Simulation summary

Al₄AuPdY₂ (Amm2), (010) slab, 10.9 Å slab / r²SCAN+rVV10 / γ_surf 1.70 J/m²
Zn₂SeTe (Pmm2) / r2SCAN meta-GGA / a 4.171 Å / unit-cell edge length b 12.54 Å / c 5.862 Å
W₄SrO₁₂ (Im-3m), neutral interstitial oxygen, 34-atom supercell, elemental reference states / DFT (PBEsol) / E_f 4.33 eV
Mg₄BaGe₃ (P4/mmm), neutral interstitial germanium, 32-atom supercell / DFT (PBEsol) / density of states N(E) averaged over approximately E_F ± 0.4 eV 0.237 states/eV per atom
AlGaCu₂Te₄ (I-42m), mercury substituting for copper, site fraction 1/8 / SCAN+rVV10 (remark: doubtful: it includes the strain energy of another functional's geometry) / ΔE_sub 0.71 eV
W2TiMoTe8 (P-6m2), neutral Mo-on-Te antisite (site 2 of 4), 36-atom cell, from the pure elements / r²SCAN+rVV10+SOC (remark: doubtful: it includes the strain energy of another functional's geometry) / E_f 3.78 eV
CoAgCu6 (P4/mmm) / PBEsol+DMFT / largest lasting magnetic moment of any d shell in the paramagnetic regime 1.175 μB / highest instantaneous on-site magnetic moment of the d electrons 1.649 μB
PtCo₄ (I4/m) / PET-OMat-S (machine-learned potential) (remark: without LO-TO splitting) / highest optical phonon frequency at Γ 234 cm^-1
GaCuZrGe (P4/nmm), lithium substituting for copper, site fraction 1/8 / PET-OMAD-S (machine-learned potential) / ΔE_sub -0.10 eV
Hf2Si (I4/mcm), Pt substituting for Hf, 1 in 16 / MACE-MPA-0 (machine-learned potential) / ΔE_sub 0.49 eV
Mn₆Ta₅Hf (Cmmm) / optPBE-vdW (remark: doubtful: it includes the strain energy of another functional's geometry) / E_f -0.27 eV atom⁻¹
Ge₅Sb₃ (Pm-3m) / HSE06 hybrid DFT / V/N 22.9 Å3/atom
InAl2NP2 (I-4m2), (100) surface, 5.6 Å film / HSE06 hybrid DFT / mean distance to the closest neighbouring atom 2.151 Å / slab thickness between the outermost nuclei 4.437 Å / shortest interatomic contact 1.872 Å
GaMn₃ (P6₃/mmc), (10-10) slab, 13.2 Å slab / HSE06 hybrid DFT (remark: not the ground state) / calculated energy band gap 0.00 eV; vs measured: bulk GaMn3 (tetragonal DO22, I4/mmm): band gap = 0 eV (a metal, no gap)
FeWMnB₂ (Cmmm) / TM (remark: doubtful: it includes the strain energy of another functional's geometry) / enthalpy of mixing ΔH_mix from the P4/mbm end members Mn₂FeB₂ and W₂FeB₂ 43.87 meV atom⁻¹
Bi₂YLa (R-3m), phosphorus substituting for bismuth, site fraction 1/14 / DFT-LDA (remark: doubtful: it includes the strain energy of another functional's geometry) / ΔE_sub -0.71 eV
LuCuC (P42/mmc) / PET-OMat-S (machine-learned potential) / V/N 15.0 Å3/atom
Sr2HfBiO6 (P21/c) / HSE12+SOC (remark: doubtful: a missing or small moment may come from starting with too little spin, or none) / calculated energy band gap 0.00 eV
Co₃Fe₂ (I4/mmm), neutral iron antisite on the cobalt site (8-fold site), 25-atom supercell / PBEsol+DMFT / largest lasting magnetic moment of any d shell in the paramagnetic regime 2.236 μB / highest instantaneous on-site magnetic moment of the d electrons 2.575 μB
Co₆FeMn₅ (Cmmm), neutral vacancy on the manganese sublattice (site 1 of 3), 36-atom supercell, elemental reference states / r2SCAN meta-GGA / E_f 2.90 eV
LaBi2Sn3O6Br3 (Cm) / MACE-MPA-0 (machine-learned potential) / V/N 20.9 Å3/atom
Co₇Hf₄Ge₆ (Im-3m), tantalum substituting for hafnium, site fraction 1/8 / HSE06 hybrid DFT / ΔE_sub 1.49 eV
Sn₃Au₂Pt (R-3c), germanium substituting for tin, site fraction 1/12 / r2SCAN meta-GGA / a 7.295 Å / c 16.89 Å / ⟨d_NN⟩ (dopant site, 6-fold coordination) 2.719 Å / ΔV/V (per-atom volumes) -1.140 %
Cd2HgZnTe4 (Pm), neutral Te vacancy (next to 3 Cd and 1 Zn), 32-atom cell / HSE06 hybrid DFT / calculated max. energy gap near E_F 1.514 eV / calculated ε(lowest unoccupied) − ε(highest occupied) 1.514 eV